Simulation summary

Task: estimate the HSE06 hybrid DFT result for the (110) facet of orthorhombic Cu2HgSiSe2Te2 in Fmm2, no. 42 (14.8 Å thick film).
Answer: calculated bandgap energy 0.00 eV

Task: estimate the r2SCAN meta-GGA result for the (001) facet of tetragonal NiAu8 in I4/mmm, no. 139 (8.0 Å thick film) (remark: doubtful).
Answer: near-Fermi-level density of states (DOS, window half-width ≈ 0.2 eV) 0.364 states/eV per atom